Calculated properties

Formula & Space group & Method & Result \\
\hline
Sc-Pt compound Sc6Pt5 & Immm & DFT-r2SCAN & elastic constant (C44) 47.2 GPa; elastic constant (C55) 33.4 GPa; elastic constant (C66) 51.0 GPa \\
Cu-Ag compound Cu7Ag & I4/mmm & DFT-r2SCAN & states at the Fermi level 0.27 per eV per atom \\